* InAlS$_2$ [R-3m]: HSE D(E) averaged from about 0.2 eV below to about 0.2 eV above E$_F$ 0.030 states/eV per atom
* Zr$_2$B$_3$ [Cmcm], +2% [001] uniaxial strain, lateral dimensions fixed: vdW-DF2 D(E) averaged from about 0.2 eV below to about 0.2 eV above E$_F$ 0.388 states/eV per atom
* Fe$_3$Pt$_2$Ni [C2/m], P = 9 GPa: HSE12s D(E) averaged from about 0.2 eV below to about 0.2 eV above E$_F$ 0.349 states/eV per atom, spin polarisation of the electronic states near the Fermi level -39.40 %, max. atomic spin moment m$_s$ 3.511 Bohr magnetons
* RePd$_5$ [Cmmm], ε$_{biax}$ = -1.2% in the (001) plane: optB88-vdW D(E) averaged from about 0.2 eV below to about 0.2 eV above E$_F$ 0.961 states/eV per atom
* WCo$_3$Al$_2$ [P4/mmm]: TM D(E) averaged from about 0.2 eV below to about 0.2 eV above E$_F$ 0.435 states/eV per atom
* Sr$_2$RuAlS$_6$ [Fm-3m]: r²SCAN D(E) averaged from about 0.2 eV below to about 0.2 eV above E$_F$ 0.929 states/eV per atom
* Hf$_2$Zr$_6$ON [Fm-3m], +0.5% [110] uniaxial strain: r²SCAN D(E) averaged from about 0.2 eV below to about 0.2 eV above E$_F$ 0.773 states/eV per atom, E$_{strain}$ 0.278 meV/atom, σ (uniaxial, tension positive) 0.984 GPa
* MnCo$_4$Pt [P2/m], +4.5% [100] uniaxial strain: r²SCAN D(E) averaged from about 0.2 eV below to about 0.2 eV above E$_F$ 0.693 states/eV per atom, spin polarisation of the electronic states near the Fermi level -55.00 %, max. atomic spin moment m$_s$ 3.586 Bohr magnetons